Q: What does LAK give for a neutral W vacancy in WSiC2 in P63mc (32-atom cell, from the pure elements) (remark: doubtful: it includes the strain energy of another functional's geometry)?
A: The defect formation energy is 1.46 eV.

Q: What does r2SCAN+D3(BJ) give for a sheet of PbF4 in I4/mmm (1 layer)?
A: The ionization energy is 11.07 eV.

Task: estimate the GGA-PBEsol result for a neutral Si antisite on the C site (Si(C)) (site 1 of 3) in Si3C in P3m1, no. 156 (36-atom supercell, C-rich conditions) (remark: doubtful: it includes the strain energy of another functional's geometry).
Answer: defect formation energy -1.07 eV

Task: estimate the SevenNet-l3i5 (machine-learned potential) result for MgTiSnO5 in Cmc21, no. 36.
Answer: volume 12.6 A^3/atom